First-principles data

## AlLaZnIn2 [I-4m2], on the lattice of MgLaZnIn2
r2SCAN results
ρ × λ parallel to the c axis: 21.99 10⁻¹⁶ Ω m²

## LaCuAl$_{3}$ [No. 107]
SOGGA results
ρ × λ parallel to the c axis: 23.73 10⁻¹⁶ Ω m²

## NbTa$_{4}$Mo [No. 156]
r2SCAN results
ρ × λ parallel to the c axis: 7.533 10⁻¹⁶ Ω m²

## SrScPt$_{2}$Zn [No. 119]
r2SCAN results
ρ × λ parallel to the c axis: 15.76 10⁻¹⁶ Ω m²

## TiMo$_{2}$Ga [No. 123]
PBEsol results
ρ × λ parallel to the c axis: 12.99 10⁻¹⁶ Ω m²

## Y$_{3}$RuAu$_{2}$ [No. 123]
r2SCAN results
ρ × λ parallel to the c axis: 12.34 10⁻¹⁶ Ω m²

## Mo$_{3}$Rh$_{2}$Pt [No. 156]
r2SCAN results
ρ × λ parallel to the c axis: 16.20 10⁻¹⁶ Ω m²

## BaRh$_{2}$AsP [No. 107]
r2SCAN results
ρ × λ parallel to the c axis: 18.29 10⁻¹⁶ Ω m²

## Ca$_{2}$Ni$_{3}$Sn [No. 166]
r2SCAN results
ρ × λ parallel to the c axis: 8.563 10⁻¹⁶ Ω m²

## CaAuPtGe$_{2}$ [No. 119]
PBEsol results
ρ × λ parallel to the c axis: 12.44 10⁻¹⁶ Ω m²

## Zn$_{2}$LaSi$_{2}$ [No. 123]
r2SCAN results
remark: doubtful
ρ × λ parallel to the c axis: 16.59 10⁻¹⁶ Ω m²

## MoCuAl$_{4}$ [No. 139]
r2SCAN results
ρ × λ parallel to the c axis: 18.35 10⁻¹⁶ Ω m²